| Formula | Symmetry | System | Method | Remark | Result | observed |
|---|---|---|---|---|---|---|
| Al<sub>3</sub>Ga<sub>2</sub>InP<sub>6</sub> | P-4m2, tetragonal | Pb substitutional on Ga, on 1 of 4 sublattice sites | DFT-HSE06 | - | calculated widest gap near the Fermi level 0.906 eV; calculated gap between filled and empty levels 0.000 eV | - |
| SrGeV<sub>2</sub>O<sub>8</sub> | P-3, trigonal | neutral O monovacancy (1-fold site), supercell size: 36 atoms | DFT-r2SCAN | - | calculated widest gap near the Fermi level 2.163 eV; calculated gap between filled and empty levels 0.000 eV | - |
| Al<sub>8</sub>PAs<sub>5</sub>Sb<sub>2</sub> | Pm, monoclinic | - | AM05 | - | calculated widest gap near the Fermi level 0.846 eV; calculated gap between filled and empty levels 0.846 eV | - |
| CdPbS<sub>2</sub> | P1, triclinic | neutral S-on-Pb antisite defect (site 3 of 3), supercell size: 24 atoms | HISS | - | calculated widest gap near the Fermi level 1.885 eV; calculated gap between filled and empty levels 1.885 eV | - |
| Zn<sub>6</sub>S<sub>2</sub>Se<sub>3</sub>Te | P-4m2, tetragonal | neutral Zn monovacancy (site 2 of 3), supercell size: 24 atoms | DFT-HSE06 | doubtful: the cell, or its vacuum, may be too small for this result | calculated widest gap near the Fermi level 1.379 eV; calculated gap between filled and empty levels 1.379 eV | - |
| Al<sub>3</sub>InAs<sub>2</sub>Sb<sub>2</sub> | Cmm2, orthorhombic | - | DFT-PBEsol | - | calculated widest gap near the Fermi level 0.505 eV; calculated gap between filled and empty levels 0.505 eV | - |
| AuBa<sub>2</sub>O<sub>2</sub>Br | R-3m, rhombohedral | - | DFT-r2SCAN | - | calculated widest gap near the Fermi level 2.589 eV; calculated gap between filled and empty levels 2.589 eV | - |
| TiNa<sub>2</sub>TeO<sub>6</sub> | R3, rhombohedral | - | DFT-HSE06 | - | calculated widest gap near the Fermi level 4.399 eV; calculated gap between filled and empty levels 4.399 eV | - |
| Al<sub>2</sub>Ga<sub>3</sub>InSb<sub>6</sub> | C2, monoclinic | - | DFT-PBEsol | - | calculated widest gap near the Fermi level 0.315 eV; calculated gap between filled and empty levels 0.315 eV | - |
| PtNa<sub>2</sub>Te<sub>2</sub> | Cmc2<sub>1</sub>, orthorhombic | - | DD-r²SCANH | - | calculated widest gap near the Fermi level 1.570 eV; calculated gap between filled and empty levels 1.570 eV | - |
| NaGeSbO5 | C2/c | Al substituting for Ge, 1 in 6 | DFT-HSE06 | - | calculated widest gap near the Fermi level 3.752 eV; calculated gap between filled and empty levels 0.381 eV; net spin moment of the cell 1 μB; largest spin moment on one atom 0.295 μB | - |
| AlGaSc<sub>2</sub>N<sub>4</sub> | Pm, monoclinic | B substitutional on Ga, on 1 of 4 sublattice sites | DFT-r2SCAN | - | calculated widest gap near the Fermi level 2.732 eV; calculated gap between filled and empty levels 2.732 eV | - |
| AlGa<sub>6</sub>P<sub>2</sub>As<sub>5</sub> | Cm, monoclinic | - | DD-RSH-CAM | - | calculated widest gap near the Fermi level 2.021 eV; calculated gap between filled and empty levels 2.021 eV | - |
| γ-tellurium(IV) oxide | - | Se substitutional on O (next to 1 Te), on 1 of 16 sublattice sites | r²SCAN0 | - | calculated widest gap near the Fermi level 4.472 eV; calculated gap between filled and empty levels 4.472 eV | undoped TeO2 (amorphous): optical gap = 3.79 eV (UV optical absorption) |
| ZnSnMg<sub>2</sub>O<sub>4</sub> | Pmm2, orthorhombic | Cu substitutional on Zn, on 1 of 4 sublattice sites | DD-RSH-CAM | doubtful | calculated widest gap near the Fermi level 2.345 eV | - |
| Rh<sub>2</sub>MnS<sub>4</sub> | I4<sub>1</sub>/amd, tetragonal | Ni substitutional on Mn, on 1 of 4 sublattice sites | B1WC | - | calculated widest gap near the Fermi level 0.803 eV; calculated gap between filled and empty levels 0.803 eV; net spin moment of the cell 3 μB; largest spin moment on one atom 4.262 μB | - |
| ordered CdS₀.₂₅Se₀.₂₅Te₀.₅ | Amm2, #38 | neutral Te_{S}, 32-atom cell | DD-r²SCANH | - | calculated widest gap near the Fermi level 1.718 eV; calculated gap between filled and empty levels 1.718 eV | - |
| AuRb<sub>4</sub>ICl<sub>2</sub> | P2/m, monoclinic | S substitutional on Cl (site 2 of 2), on 1 of 8 sublattice sites | N12 | - | calculated widest gap near the Fermi level 3.080 eV; calculated gap between filled and empty levels 0.088 eV | - |
| KRbSe<sub>5</sub> | Cm, monoclinic | - | HLE17 | - | calculated widest gap near the Fermi level 1.168 eV; calculated gap between filled and empty levels 1.168 eV | - |
| Ta<sub>2</sub>ScLuO<sub>8</sub> | P2, monoclinic | Zr substitutional on Ta (site 2 of 2), on 1 of 4 sublattice sites | DFT-HSE06 | - | calculated widest gap near the Fermi level 5.274 eV; calculated gap between filled and empty levels 0.264 eV; net spin moment of the cell 1 μB; largest spin moment on one atom 0.301 μB | - |
| In<sub>5</sub>ScN<sub>6</sub> | P3m1, trigonal | - | WC | - | calculated widest gap near the Fermi level 0.344 eV; calculated gap between filled and empty levels 0.344 eV | - |
| Pb<sub>3</sub>Mg<sub>2</sub>S<sub>5</sub> | C2/m, monoclinic | - | DFT-HSE06 | - | calculated widest gap near the Fermi level 0.733 eV; calculated gap between filled and empty levels 0.733 eV | - |
| In4ClI3 | Cmmm | neutral I-on-Cl antisite, 32-atom cell | r²SCAN50 | doubtful: the cell's symmetry or starting geometry may have kept it from a lower structure | calculated widest gap near the Fermi level 3.331 eV; calculated gap between filled and empty levels 3.331 eV | - |
| fergusonite yttrium orthoniobate | - | vanadium substitutional on Y, on 1 of 8 sublattice sites | DFT-HSE06 | - | calculated widest gap near the Fermi level 3.524 eV; calculated gap between filled and empty levels 3.524 eV; net spin moment of the cell 2 μB; largest spin moment on one atom 1.705 μB | undoped YNbO4 (C2/c): optical gap = 4.3 eV (luminescence excitation spectrum) |